| compound | symmetry | method | remark | magnetic moment per atom [μ_B/atom] |
|---|---|---|---|---|
| BaNdInO4 | Cmcm | r2SCAN | 4f moments left out | 0.00 |